orthorhombic RbSb(0 0 1) (P2_12_12_1), film 6.4 angstroms in thickness
functional: TM
remark: doubtful: it includes the strain energy of another functional's geometry
surface energy γ: 0.20 J/m²

triclinic VP2O7 (P1), neutral vanadium antisite on the phosphorus site, supercell of 40 atoms
functional: HSE06 hybrid DFT
mean outward relaxation of the nearest neighbours around the defect: 0.164 Å
largest atomic shift in the host crystal: 0.289 Å

orthorhombic zinc orthostannate(1 1 0) (Cmmm), film 9.6 angstroms in thickness
functional: SCAN+rVV10
EA: 4.67 eV
experiment: Zn2SnO4 (Fd-3m): electron affinity = 4.1 eV

AgRhF5 (C2/c), neutral Rh vacancy, 28-atom cell, from the pure elements
functional: r2SCAN meta-GGA
defect formation enthalpy ΔH_f: 5.48 eV

tetragonal cobalt(II) telluride (P4/nmm), 2D sheet, 4L
functional: rVV10
density of states within about 0.2 eV of the Fermi energy: 1.055 states/eV per atom

tetragonal Al2S2Te (I4_1md)
functional: GGA-PBEsol
incompressibility: 28 GPa

orthorhombic scandium oxyfluoride (Pnma), sulfur incorporated on the oxygen sublattice, 1/16 substitution
functional: r2SCAN meta-GGA
substitutional energy: 4.84 eV

tetragonal CuNiZr4(1 0 0) (I422), film 6.5 angstroms in thickness
functional: HISS
density of states within about 0.2 eV of the Fermi energy: 0.930 states/eV per atom

Co21B6Ge2 (Fm-3m), Mn substituting for Co (next to 12 Co), 1 in 21
functional: GGA-PBEsol
remark: doubtful
density of states within about 0.4 eV of the Fermi energy: 1.205 states/eV per atom
spin polarization around the Fermi energy: -16.84 %
net μ_spin per cell: 12.16 μB
maximum site-projected spin moment: 1.882 μB

Ca3Pt7Zn2 (C2/m), Cd substituting for Zn, 1 in 6
functional: r²SCAN+D3(BJ)-ATM
substitutional energy: 0.84 eV

L12 Pt3Sn (Pm-3m), (311) surface, 4.8 Å film
functional: r²SCAN+D3(BJ)-ATM+SOC
workfunction: 5.00 eV

trigonal TiWSi2C4(11-20) (P3m1), film 7.9 angstroms in thickness
functional: HSE06 hybrid DFT
remark: doubtful: it includes the strain energy of another functional's geometry
surface energy γ: 2.19 J/m²

hexagonal Ga5InSr3Ba2 (P-6m2), yttrium incorporated on the strontium sublattice (14-fold site), 1/12 substitution
functional: r2SCAN meta-GGA
density of states within about 0.4 eV of the Fermi energy: 0.548 states/eV per atom

Ag2SnTiTe4 (Fmm2)
functional: r2SCAN meta-GGA
calculated energy band gap: 0.36 eV

rhombohedral Ni5Mg3O8 (R-3m), platinum incorporated on the nickel sublattice (site 1 of 3), 1/10 substitution
functional: r²SCAN+rVV10
remark: not the ground state
net μ_spin per cell: 18 μB
maximum site-projected spin moment: 1.691 μB

triclinic Cu2Ag7(0 0 1) (P-1), film 12.0 angstroms in thickness
functional: HSE06 hybrid DFT
density of states within about 0.2 eV of the Fermi energy: 0.205 states/eV per atom

tetragonal AlAgCoTi (P4mm), neutral aluminum antisite on the silver site, 32-atom supercell, elemental reference states
functional: GGA-PBEsol
remark: doubtful: the cells may be in different spin or electronic states, so their differences needn't come from the stated change
defect formation enthalpy ΔH_f: -0.22 eV

Co2AgAl4 (R3m), (11-20) surface, 5.6 Å film
functional: GGA-PBEsol
⟨d_NN⟩: 2.440 Å
film thickness measured between the outermost atomic centers: 4.396 Å
separation of the closest pair of atoms: 2.304 Å

InAg2MgF7 weberite, mercury incorporated on the indium sublattice, 1/4 substitution
functional: GGA-PBEsol
substitutional energy: 4.41 eV

CsAuTe, (001) film, about 14 Å thick, with K for the outermost Cs
functional: r2SCAN meta-GGA
calculated energy band gap: 1.53 eV

monoclinic CuNi2TeS5 (Cm)
functional: HSE06+D3(BJ)
volume: 15.7 Å³/atom

monoclinic Sn5Se6(0 1 0) (C2/m), film 12.3 angstroms in thickness
functional: GGA-PBEsol
calculated energy band gap: 0.00 eV

TaMo2C, (11-20) film, about 8 Å thick (on the ordered crystal's own axes), with V for the outermost Mo
functional: GGA-PBEsol
magnetic moment per atom: 0.15 Bohr magnetons per atom

hexagonal GaPd2Sc(10-10) (P6_3/mmc), film 11.1 angstroms in thickness
functional: PET-OMat-S (machine-learned potential)
surface energy γ: 1.52 J/m²